Simulation summary

Compound  Space group  Functional  Effective mass of electrons [m_0]
SnMg2O4  Pbam  r²SCAN  0.34